[HSE06] cubic Ni8N [Fm-3m, #225], uniaxial [001] strain of +1.5%: calculated VBM–CBM gap = 0.0 eV
[MACE-MPA-0 (machine-learned potential)] tetragonal FeMn4 [I4/m, #87] (remark: doubtful: it relaxed to a cell whose proportions differ from the given one's by over 8%): softest optical mode frequency at q = 0 (negative if unstable) = 136.2 cm^-1
[HSEsol] trigonal Zn3Hg2MgTe6 [P3m1, #156], (10-10) biaxial strain, ε = -3.6%: calculated min. direct gap = 1.004 eV
[HSE06] K6H2ClF3 [Cm]: volume per atom = 22 Å³ per atom
[vdW-DF] rhombohedral HfZnO3 [R3c, #161]: volume per atom = 12 Å³ per atom
[MGGAC] monoclinic CuAsS4 [C2/m, #12]: density of states N(E) averaged over approximately EF ± 0.2 eV = 0.175 states/eV per atom
[mBEEF] trigonal AgScSe2 [P-3m1, #164], (10-10) biaxial strain, ε = +0.75%: volume per atom = 22 Å³ per atom
[r2SCAN] orthorhombic AgSrO2 [Cmmm, #65]: heat of formation = -1.6 eV atom⁻¹
[HSE06+D3] trigonal ZrHf4S6Se4 [P3m1, #156], pressure: 0.5 GPa: calculated VBM–CBM gap = 1.2 eV
[PBEsol+DMFT] orthorhombic Pd2CaSrO6 [Amm2, #38], uniaxial [010] strain of -1.6%: largest screened d-shell local moment in the paramagnetic phase = 0.000 Bohr magnetons, highest instantaneous on-site magnetic moment of the d electrons = 1.115 Bohr magnetons
[LDA] monoclinic AlIn4N2As3 [Cm, #8]: density of states N(E) averaged over approximately EF ± 0.2 eV = 0.098 states/eV per atom
[vdW-DF2] tetragonal scandium dioxide [P4_2/mnm, #136]: heat of formation = -3.0 eV atom⁻¹
[HSE06+D3(BJ)] C14N2H6TeSe [P1] (remark: doubtful: the cell isn't fully relaxed): calculated VBM–CBM gap = 2.2 eV
[HSE06] monoclinic AlPtW2Mo3Ti [Pm, #6]: heat of formation = -0.2 eV atom⁻¹
[PBEsol] Ti5Co6Cu [Immm]: K0 = 200 GPa
[PBEsol] orthorhombic CoHfSi [Pnma, #62], shear strain of +1.8% between the [001] and [100] directions: density of states N(E) averaged over approximately EF ± 0.4 eV = 0.682 states/eV per atom, strain energy Es = 1.731 meV/atom, shear stress = 2.146 GPa
[LDA] tetragonal In3Rh [P4_2/mnm, #136], pressure: 4 GPa: calculated VBM–CBM gap = 0.0 eV
[r2SCAN] cubic Pt12MnTi3 [Im-3m, #229]: ρ = 17.54 g cm⁻³, average nearest-neighbor distance ⟨dNN⟩ = 2.753 Å, lattice parameter along the a axis = 7.835 Å, mean distance d_avg of the 12 nearest atoms from the Ti site = 2.763 Å
[TASK] rhombohedral AlZnSbS [R3m, #160]: electron effective mass = 0.23 mₑ
[r2SCAN+rVV10] trigonal MnN2Se2 [P-3m1, #164], (0001) plane strained biaxially by +3%, remaining dimensions unchanged: highest spin magnetic moment among all atomic sites = 3.427 Bohr magnetons, strain energy Es = 7.247 meV/atom, mean in-plane stress (negative in compression) = 2.063 GPa
[EAM (force field)] orthorhombic Ti6CuCo5 [Cmmm, #65], (100) biaxial strain, ε = -1%: strain energy Es = 2.189 meV/atom, mean in-plane stress (negative in compression) = -2.510 GPa
[GW (G0W0@LDA)] orthorhombic scandium orthotantalate [Cmmm, #65], uniaxial [010] strain of +2%: calculated VBM–CBM gap = 4.3 eV
[PBEsol] NaCa2AlSe4 [I-42m]: ρ = 3.251 g cm⁻³, average nearest-neighbor distance ⟨dNN⟩ = 2.579 Å, lattice parameter along the a axis = 7.049 Å, lattice parameter c = 9.171 Å, mean distance d_avg of the 4 nearest atoms from the Ca site = 2.805 Å
[MACE-MPA-0 (machine-learned potential)] Mn4FePtNi4 [P4mm]: volume per atom = 13 Å³ per atom